{"formula": "CaNi3Zn2", "sg": "P6/mmm", "case": "on the lattice of CaNi3Al2", "xc": "LDA", "electronic DOS in a window of about ±0.2 eV centered on the Fermi energy [states/eV per atom]": 0.492, "largest on-site spin moment [μ_B]": 0.000}
{"formula": "La2InCuSi2", "sg": "P-6m2", "case": "same cell size and shape as La2AgCuSi2", "xc": "LDA", "electronic DOS in a window of about ±0.2 eV centered on the Fermi energy [states/eV per atom]": 0.739}
{"formula": "Ti2SSe3", "sg": "Pm", "xc": "PBEsol", "electronic DOS in a window of about ±0.2 eV centered on the Fermi energy [states/eV per atom]": 0.275}
{"formula": "La4Ga4SeS", "sg": "C2/m", "xc": "r2SCAN+rVV10", "electronic DOS in a window of about ±0.2 eV centered on the Fermi energy [states/eV per atom]": 0.324}
{"formula": "La6Ga2NO", "sg": "Fm-3m", "xc": "r2SCAN-L", "remark": "doubtful", "electronic DOS in a window of about ±0.2 eV centered on the Fermi energy [states/eV per atom]": 0.497}
{"formula": "Ir4Cd4AlB", "sg": "C2/m", "case": "on the lattice of Ir4In4AlB", "xc": "BEEF-vdW", "electronic DOS in a window of about ±0.2 eV centered on the Fermi energy [states/eV per atom]": 0.363}
{"formula": "Pt5CdP", "sg": "P4/mmm", "xc": "r²SCAN", "electronic DOS in a window of about ±0.2 eV centered on the Fermi energy [states/eV per atom]": 0.398}
{"formula": "Ti4NO", "sg": "P2/m", "xc": "r²SCAN", "electronic DOS in a window of about ±0.2 eV centered on the Fermi energy [states/eV per atom]": 0.553, "VRH shear modulus G [GPa]": 130.2, "E_Hill [GPa]": 320.1, "Hill-averaged Poisson ratio": 0.229, "polycrystalline longitudinal sound velocity [km s⁻¹]": 8.591, "transverse acoustic velocity vT in polycrystalline form [km s⁻¹]": 5.093}
{"formula": "ZrTi2AgN", "sg": "P4/mmm", "xc": "HSE06", "electronic DOS in a window of about ±0.2 eV centered on the Fermi energy [states/eV per atom]": 0.458, "VRH shear modulus G [GPa]": 97.76, "E_Hill [GPa]": 247.0, "single-crystal elastic constant C11 [GPa]": 322.7, "single-crystal elastic constant C12 [GPa]": 112.3, "single-crystal elastic constant C13 [GPa]": 83.36}
{"formula": "Ti2CAs", "sg": "P63/mmc", "xc": "TPSS", "electronic DOS in a window of about ±0.2 eV centered on the Fermi energy [states/eV per atom]": 0.604}
{"formula": "SnCd3SSe3", "sg": "R3m", "case": "at 1.5 GPa", "xc": "HSE06", "electronic DOS in a window of about ±0.2 eV centered on the Fermi energy [states/eV per atom]": 0.057}
{"formula": "Zr2B", "sg": "R-3m", "xc": "HSE06", "electronic DOS in a window of about ±0.2 eV centered on the Fermi energy [states/eV per atom]": 0.418}